Calculated properties

Calculations on Pu$_{3}$Zn$_{22}$ [I4$_{1}$/amd, tetragonal] with r2SCAN yield a Pu 6d orbital occupancy per atom of 3.8, an occupied Pu 6d band center relative to the Fermi level of -2.60 eV, a Pu 5f orbital occupancy per atom of 5.5, an occupied Pu 5f band center relative to the Fermi level of -0.98 eV, a Zn 3d orbital occupancy per atom of 10 and an occupied Zn 3d band center relative to the Fermi level of -7.65 eV.
With r2SCAN+rVV10 shifted to the HSE06 gap, we obtain for XeF$_{3}$ [P2$_{1}$/c, monoclinic] a b-axis refractive index at 589 nm of 1.69, an index of refraction at 589 nm for light polarized 43° from the c-axis of 1.77 and a principal refractive index at 589 nm (45° from a) of 1.86.
Calculations on Ni$_{2}$Zn [Pnma, orthorhombic] with r2SCAN yield an E$_{form}$ of -0.14 eV atom⁻¹.
With r2SCAN+rVV10, we obtain for C$_{26}$H$_{18}$N$_{6}$PtS$_{4}$ [P$\bar{1}$, triclinic] a V/N of 11.4 Å³ per atom.
With r2SCAN+U, we obtain for SrFeSbO$_{5}$ [C2/c, monoclinic] a largest on-site spin moment (sphere-integrated) of 3.79 Bohr magnetons.
With r2SCAN, we obtain for Sc$_{3}$Ru$_{2}$Cu [P4/mmm, tetragonal] an average Bader charge of Sc of 1.48 e, an average Bader charge of Ru of -1.63 e and an average Bader charge of Cu of -1.19 e.
With r2SCAN, we obtain for PdF2 [P3121] an average Bader volume of Pd of 19.7 Å3 and an average Bader volume of F of 12.8 Å3.
Calculations on Ag$_{2}$FeBr$_{4}$ [I$\bar{4}$2m, tetragonal] with r2SCAN+U+rVV10 yield a ΔE to next VB (same spin) of 0.39 eV.
Calculations on HgAlCl$_{5}$ [P$\bar{1}$, triclinic] with r2SCAN+rVV10 yield an electric field gradient V$_{zz}$ at Al of -1.26 ×10²¹ V/m², an EFG asymmetry parameter η at the Al site of 0.87, an absolute value of eQV_zz/h at the aluminum nucleus of 4.45 MHz and a highest Al NQR frequency of 1.20 MHz.
Calculations on C$_{4}$H$_{16}$Cl$_{2}$CuN$_{4}$O$_{8}$ [P$\bar{1}$, triclinic] with r2SCAN+rVV10 yield a distance to the convex hull of 600 meV per atom, a cohesive energy of 3.62 eV atom⁻¹ and a ρ$_{calc}$ of 2.07 g/cm3.
Calculations on Mn$_{3}$Co$_{2}$ [R$\bar{3}$m, rhombohedral] with r2SCAN yield a λ at the reflectance dip of 500 nm and a reflectivity at the dip of 52 %.
With r2SCAN, we obtain for ScZr$_{5}$ [Cmmm, orthorhombic] a V/N of 23.4 Å³ per atom.
Calculations on BiCr3(BO3)4 [R32] with HSE06 yield a theoretical lowest direct bandgap of 4.48 eV and a theoretical band gap in the presence of spin-orbit coupling of 3.95 eV.
With r2SCAN, we obtain for ScRh$_{2}$Zn [P4/mmm, tetragonal] a plasma frequency ω$_{p}$ of 5.04 eV, an RMS Fermi velocity of 6.34 ×10⁵ m/s, a product of resistivity and mean free path of 12.8 ×10⁻¹⁶ Ω m², a min. plasma freq. of 4.45 eV, an ω$_{p}$,max of 5.30 eV and a ρλ along the most favorable axis of 12.1 ×10⁻¹⁶ Ω m².
Calculations on LaNiRhSn$_{2}$ [P4/nmm, tetragonal] with r2SCAN yield a ρ$_{calc}$ of 8.41 g/cm3.
With r2SCAN, we obtain for La$_{3}$YNi$_{4}$ [Pmm2, orthorhombic] a N(E$_{F}$) of 0.73 per eV per atom.